GGA-PBEsol run on cubic Mo (molybdenum) (Im-3m), zinc impurity atom on the (110) facet, (5 4 -1) vicinal without reconstruction, 11.5 Å wide terraces separated by steps running along [1-11], Zn–Zn spacing 8.1 Å parallel to the steps, with respect to Zn replacing an outermost-layer Mo atom midway between steps (remark: not checked against measurements) finished: site energy E_site of an impurity substituting for a host Mo atom in the step-edge row = -0.27 eV, site energy for substitution of a top-layer Mo atom at the foot of the step = 0.72 eV, site energy as a step-attached adatom (extra Mo atom referenced to the bulk) = -0.20 eV, site energy as a terrace adatom (extra Mo atom referenced to the bulk) = 0.45 eV
r2SCAN (VASP) run on cubic GaAs (gallium arsenide) (F-43m), lithium interstitial at a coherent twin boundary (CTB) lying on (111), rotational twin, q = +1, referenced to its lowest-energy bulk site on the polar fault's low-energy side (remark: not checked against measurements; uncertain by about 0.005 eV from the potential step across the fault) finished: relative defect energy ΔE at a site neighbouring 4 As, 3.7 Å from the fault mid-plane on the cation-face side = -0.009 eV, relative defect energy ΔE at a site with 4 gallium and 6 arsenic neighbours, 6.2 Å from the fault mid-plane on the cation-face side = 0.139 eV, E_site (7.0 Å from the fault midplane toward the anion face, neighbors: 4 Ga + 6 As) = 0.140 eV
HSE06 on r2SCAN geometries (VASP) run on cubic AlN (aluminum nitride) (F-43m), Sb_N at the (111) intrinsic stacking fault, net charge 0, measured from its energy on the bulk site (remark: not checked against measurements) finished: segregation energy E_seg (negative if favourable) in locally hexagonal stacking, 0.3 Å from the fault centre on the anion-face side = 0.363 eV, site energy ΔE in a hexagonal (h) stacking environment, 2.2 Å from the centre of the planar defect towards the cation-terminated face = 0.116 eV, site energy at 4.7 Å from the fault center toward the cation face (cubic stacking) = -0.139 eV
r2SCAN+rVV10 on rescaled PBEsol geometries run on cubic Cu (copper) (Fm-3m), gold impurity atom on the (111) facet, non-reconstructed (557) slab, (100)-type close-packed steps, terraces 12.4 Å across, Au line density 1/(7.6 Å) along the step, vs. Au substituted for an outermost-layer Cu atom at mid-terrace (remark: not checked against measurements) finished: site energy E_site of an impurity substituting for a host Cu atom in the step-edge row = -0.04 eV, site energy for substitution of a top-layer Cu atom at the foot of the step = 0.08 eV, site energy as a step-attached adatom (extra Cu atom referenced to the bulk) = 0.18 eV, site energy as a terrace adatom (extra Cu atom referenced to the bulk) = 0.86 eV
HSE06 on r2SCAN geometries (VASP) run on Si (Fd-3m), interstitial Li at the coherent twin boundary on (111), charge +1, relative to its lowest site in the bulk (remark: not checked against measurements) finished: segregation energy at a site with 6 silicon neighbours, 0.0 Å from the fault centre = -0.118 eV
r2SCAN (VASP) run on cubic BAs (boron arsenide) (F-43m), C solute atom at an B lattice site, coherent TB on (111),, rotational twin, q = +1, referenced to the corresponding bulk site on the polar fault's low-energy side (remark: not checked against measurements; uncertain by about 0.005 eV from the potential step across the fault) finished: segregation energy E_seg (negative if favourable) in locally hexagonal stacking, 1.1 Å from the fault centre on the anion-face side = 0.009 eV, site energy at 1.7 Å from the fault center toward the cation face (cubic stacking) = 0.047 eV, site energy at 3.8 Å from the fault center toward the anion face (cubic stacking) = 0.011 eV, site energy at 4.5 Å from the fault center toward the cation face (cubic stacking) = 0.023 eV, site energy at 6.6 Å from the fault center toward the anion face (cubic stacking) = 0.003 eV